formula  symmetry  case  theory  result
Hf2TiC3  P-3m1  neutral vacancy on the titanium sublattice (V_Ti), 24-atom supercell, referenced to the pure elements  SevenNet-0 (machine-learned potential)  formation energy 7.79 eV
CoAg  -  (11-20)-oriented film, approx. thickness: 8 Å, orientation: {110} (parent cubic basis), substitution: Pd for outermost Ag  LDA  density of states within about 0.2 eV of the Fermi level 1.254 states/eV per atom; spin polarisation near the Fermi level -78.17 %; largest spin moment on one atom 1.905 μB